compound; symmetry; case; functional; remark; result; experimental value
alpha-PbO; P4/nmm; -; rev-vdW-DF2; -; "a-axis length 4.033 Å; volumetric mass density 9.047 g/cm^3; mean nearest-neighbour distance 2.341 Å; mean interlayer distance 5.039 Å"; a = 3.97, c = 5 Å (PbO type), density 9.36 g/cm³ (red, 298 K)
TiZr3N4; Pm-3m; Hf replacing Ti, 1-in-4 replacement; MACE-MPA-0 (machine-learned potential); -; energy of substitution -0.5 eV; -
PbCdO2; P4mm; 2D sheet, 1-layer; rev-vdW-DF2; -; cleavage energy Ecl 0.3 J m-2; -
Be2CdZnTe2Se2; Cm; -; PBE+D3(BJ); doubtful; hole effective mass (harmonic mean over directions) 0.340 m0; -